Calculated properties

crystal	symmetry	system	theory	remark	result
orthorhombic MnCoNi6	Pmm2	+2% uniaxial strain along [010], other dimensions held	DFT (PBEsol)	-	calculated energy gap 0.00 eV
monoclinic Fe7Co	P2/m	-3% uniaxial strain along [010]	r2SCAN meta-GGA	-	average DOS within approximately ±0.2 eV of the Fermi level 0.523 states/eV per atom; spin polarization ratio near the Fermi energy -46.08 %; maximum spin magnetic moment on a single atom 2.648 μ_B
Sc3InN4	Cmmm	-	DFT (PBE)	-	volume per atom 11.9 Å^3/atom
titanium ditelluride	-	two-dimensional (2D) nanosheet	DFT-LDA	without LO-TO splitting	highest optical phonon frequency at Γ 280 1/cm